First-principles data

* diamond-cubic Ge (space group Fd-3m), K on Ge's site: DD-RSH-CAM (remark: an unsure finite-size correction; a charge may not be stable; not converged with the cell's size; this method missed its lab check on levels) 0–0 transition energy for hole capture starting from charge state -2 0.49 eV
* 3C-CSi, carbon-site hafnium, charge state 0, optimized geometry with off-center Hf, similar to an interstitial-vacancy complex: r2SCAN + T-matrix and Boltzmann transport (remark: this method missed its lab check; may not be converged in the phonon mesh; rough, as it's largely extrapolated to long waves) lattice part of the thermal conductivity at room temperature with 1 × 10²¹ defects per cm³ 34.4 W/(m·K)
* tantalum silicide Ta2Si (space group I4/mcm, tetragonal), off-stoichiometric, +0.2 at.% Ta: PBEsol + dilute-defect thermodynamics (remark: the same calculation in r2SCAN missed its lab check on diffusion in compounds) effective diffusion activation energy, Si vacancy mechanism, c direction, 300 °C, including vacancy formation and migration 1.93 eV, effective diffusion activation energy, Ta vacancy mechanism, c direction, 300 °C, including vacancy formation and migration 6.77 eV, Q_eff ∥ c (300 °C, Ta antisite-vacancy pair, formation + migration) 2.32 eV, effective Ea of diffusion by the divacancy mechanism at 300 °C, c direction, sum of formation and migration energies 4.88 eV, c-axis effective activation energy for diffusion mediated by Si interstitials at 300 °C, E_f + Em 8.10 eV, c-axis effective activation energy for diffusion mediated by Ta interstitials at 300 °C, E_f + Em 7.44 eV
* perovskite-type SrTiO3 in which hafnium replaces 1 of the titanium atoms in 4 formula units, (110) film biaxially strained by +2%, space group P1, axes apc ≤ bpc, single-domain state at 0 K, mechanically clamped: r2SCAN+rVV10 with PBEsol's Born charges and ε∞ (remark: this method missed its lab check; for one orientation of the dopants; the field probably drives it into or near another form; the cell is polar, so this may be a frozen ferroelectric's response; r2SCAN+rVV10 missed a lab check of how strain shifts anatase's soft mode; omits the quantum motion that keeps real SrTiO3 non-polar) through-thickness polarization induced by a 1 MV/cm field (polarity with the stronger response) 17.33 μC/cm2, volumetric energy storage density (ESD) at 1 MV/cm across the film thickness in the softer bias polarity 8.52 J/cm³
* amorphous SiO2 of low density, one Cl2 molecule: r2SCAN on r2SCAN+rVV10 geometries (remark: not checked against measurements; the glass is a bond-switching model) insertion energy at the most favorable site (from the gas phase, negative when bound, median across 5 cells) -0.20 eV
* amorphous HfO2 surface with an OH density of 6.7 nm⁻², MoO2Cl2 adsorbed on a full inhibitor layer of butylphosphonic acid (bound by BuPO3H2 + OH* → PC4H10O3* + H2O; 3.3 per nm²), less one molecule per cell,, 1.19 nm² supercell: transition-state theory on HSE06-D3(BJ)//r2SCAN+rVV10 (remark: not checked against measurements; one patch of a glass that a learned potential made; with estimated vibrations) Arrhenius activation energy of molecular desorption at 400 °C 1.20 eV, log10 of the molecular desorption rate constant in s⁻¹ at 250 °C 6.6, log10 of the molecular desorption rate constant in s⁻¹ at 400 °C 9.2, log10 of the molecular desorption rate constant in s⁻¹ at 550 °C 10.8
* OH/H-terminated GaN(10-10) (one OH per surface Ga, one H per surface N), etch step *Ga + *OH + HF(g) + H2O(g) → *Ga-F + H2O(g) + H2O(g) (HF turning OH into H2O, with H2O as the proton's relay), 0.99 nm² surface cell: transition-state theory on RPBE//r2SCAN+rVV10 (remark: not checked against measurements; the products lie above the transition state) log10 of the rate constant in s⁻¹ for reaction from the adsorbed state at 25 °C 6.6, log10 of the rate constant in s⁻¹ for reaction from the adsorbed state at 250 °C 9.0, log10 of the rate constant in s⁻¹ for reaction from the adsorbed state at 600 °C 10.3
* the reaction Al(EtCp)Cl* → AlCl* + (EtCp)* on Al/Ir-terminated IrAl(110): RPBE//rev-vdW-DF2 (remark: this method puts whole depositions too far uphill) reaction energy at infinite separation of the adsorbed species -0.08 eV